DFT results

With r²SCAN, we obtain for lithium interstitial at the 90-degree C-core basal-plane Shockley partial in silicon carbide (SiC) in P6$_{3}$mc, no. 186 (4H polytype, Burgers vector 1/3⟨1-100⟩, line along ⟨11-20⟩, glide plane (0001), core structure: glide set, with the double-period reconstruction, one defect per 12.3 Å of line) a nearest-neighbor distance of Li in bulk, q = +1 of 1.89 Å and a net charge on the lithium atom from Löwdin population analysis, for the bulk defect with total charge +1 of 0.79 e. Calculations on interstitial Li at the core of the pure screw threading dislocation with b = [0001] in aluminum nitride (AlN) in P6$_{3}$mc, no. 186 (b = [0001], line direction [0001], lowest-energy core found, one defect every 10.0 Å along the line) with r²SCAN yield a nearest-neighbor distance of Li in bulk, q = +1 of 1.92 Å and a net charge on the lithium atom from Löwdin population analysis, for the bulk defect with total charge +1 of 0.85 e. With r²SCAN, we obtain for Li_i in amorphous TeO$_{2}$ (charge state +1, averaged over the lowest-energy site in each cell) (remark: this method missed its lab check; a learned potential made the glass) a shortest interatomic distance from Li of 1.85 Å.